Computed values

Calculations on substitutional Ge on the Ga site at the Ga core of a Lomer dislocation in gallium monoarsenide (F-43m) (Burgers vector 1/2⟨110⟩, line along ⟨110⟩, glide plane (001), core structure: 5/7 ring, one defect per 16.0 Å of line) with HSE06 on r²SCAN geometries (remark: not checked against measurements; the crystal between the cell's cores is strongly sheared) yield a most stable charge state (at the core, Fermi level 47% of the way up the gap) of 1 e and a most stable charge state (in the bulk, Fermi level 47% of the way up the gap) of 1 e.

With HSE06 on r²SCAN geometries, we obtain for substitutional Ni on the Si site at the C core of the basal 90° Shockley partial dislocation in carborundum (P6₃mc) (4H polytype, Burgers vector 1/3⟨1-100⟩, line along ⟨11-20⟩, glide plane (0001), core structure: glide set, with the single-period reconstruction, one defect per 12.3 Å of line) (remark: not checked against measurements) a most stable charge state (at the core, Fermi level at mid-gap) of 0.00 e, a most stable charge state (in the bulk, Fermi level at mid-gap) of -1 e, a transition level above the bulk valence band (+1/0, at the core) of 0.54 eV, a transition level above the bulk valence band (0/-1, at the core) of 1.69 eV, a transition level above the bulk valence band (-1/-2, at the core) of 2.23 eV and a transition level above the bulk valence band (+1/0, in the bulk) of 0.40 eV.

Calculations on an extra W atom in amorphous SiO2 (Fermi level at mid-gap) with HSE06 on r²SCAN geometries (remark: not checked against measurements; a learned potential made the glass; no lower charge was tried) yield a most stable charge state of 1 e.

With HSE06 on r²SCAN geometries, we obtain for interstitial Sb in amorphous SiBCN containing 8% H (Fermi level in the centre of the gap) (remark: not checked against measurements; the glass is a bond-switching model; the guest binds to a flaw of the glass in some cells; an electronic state is unsure) a most stable charge state of 0.00 e.

With r²SCAN+rVV10 on r²SCAN geometries, we obtain for an extra K atom in amorphous Sc2O3 (Fermi level at mid-gap) (remark: not checked against measurements; a learned potential made the glass) a most stable charge state of 1 e.

With PBEsol on r²SCAN geometries, we obtain for an extra Mn atom in organosilicate glass (SiCOH) with CH2 as a quarter of its bridges (Fermi level at mid-gap) (remark: not checked against measurements; the glass is a bond-switching model; no lower charge was tried) a most stable charge state of 0.00 e.

With HSE06 on r²SCAN geometries, we obtain for substitutional Se on the Si site at the interstitial-type Frank partial dislocation in elemental silicon (Fd-3m) (Burgers vector 1/3⟨111⟩, line along ⟨110⟩, fault plane (111), core structure: 5/7 ring, with every atom fourfold, one defect per 15.4 Å of line) (remark: not checked against measurements) a most stable charge state (at the core, Fermi level at mid-gap) of 0.00 e, a most stable charge state (in the bulk, Fermi level at mid-gap) of 1 e, a transition level above the bulk valence band (+2/+1, at the core) of 0.23 eV, a transition level above the bulk valence band (+1/0, at the core) of 0.30 eV, a transition level above the bulk valence band (+2/+1, in the bulk) of 0.56 eV and a transition level above the bulk valence band (+1/0, in the bulk) of 0.92 eV.

With HSE06 on r²SCAN geometries, we obtain for Ag interstitial in hydrogenated amorphous silicon carbonitride (a-SiCN:H, 39 at.% H) (Fermi level in the centre of the gap) (remark: not checked against measurements; the glass is a bond-switching model; no lower charge was tried) a most stable charge state of 1 e.

With PBEsol on r²SCAN geometries, we obtain for an additional magnesium atom in the amorphous SrTiO₃ matrix (Fermi level in the centre of the gap) (remark: not checked against measurements; a learned potential made the glass) a most stable charge state of 2 e.

Calculations on an additional tungsten atom in the amorphous GeS₂ matrix (Fermi level in the centre of the gap) with r²SCAN+rVV10 on r²SCAN geometries (remark: not checked against measurements; a learned potential made the glass; no lower charge was tried; the guest binds to a flaw of the glass in some cells) yield a most stable charge state of 0.00 e.

Calculations on an extra Y atom in amorphous AlN (Fermi level at mid-gap) with r2SCAN (remark: not checked against measurements; a learned potential made the glass) yield a most stable charge state of 1 e.

Calculations on an additional molybdenum atom in the amorphous CaMgSi₂O₆ matrix (Fermi level in the centre of the gap) with HSE06 on r²SCAN geometries (remark: not checked against measurements; a learned potential made the glass; a higher charge may be more stable) yield a most stable charge state of 3 e.